First-principles data

compound & system & theory & remark & result \\
\hline
free-standing slab model of the (100) surface of polar orthorhombic Pmn2_1 HfO$_2$ containing 8 cation layers & indexed on a 3.4 × 5.1 × 3.8 Å cell, with 3 H2O taken up on each face per 39 Å² cell & LDA on r2SCAN+rVV10 geometries & not checked against measurements & energy relative to the bulk monoclinic (P21/c) phase and free H2O at 0 K -11.2 meV per cation; energy of the crystal that it was cut from relative to the bulk monoclinic (P21/c) phase 101.0 meV per cation \\
a free-standing (101) film of 8 cation layers cut from non-polar orthorhombic (Pbcn) Hf0.5Zr0.5O2 & indexed on a 4.9 × 5.7 × 5.2 Å cell, Hf and Zr in alternate planes, with 3 H2O taken up on each face per 41 Å² cell & one-shot HSE06 on r2SCAN+rVV10 orbitals and geometries & not checked against measurements & energy relative to the bulk monoclinic (P21/c) phase and free H2O at 0 K 70.8 meV per cation; energy of the crystal that it was cut from relative to the bulk monoclinic (P21/c) phase 82.2 meV per cation \\
nonpolar o-phase (Pbcn) ZrO$_2$ (010) film with 6 layers of metal ions and vacuum on both sides & indexed on a 5.0 × 5.6 × 5.2 Å cell, with 1 H2O taken up on each face per 26 Å² cell & HSE06 on r2SCAN+rVV10 geometries & not checked against measurements; the Pbcn crystal isn't quite a minimum; it may have no barrier to the lower form; only metastable & energy relative to the bulk monoclinic (P21/c) phase and free H2O at 0 K 250.0 meV per cation \\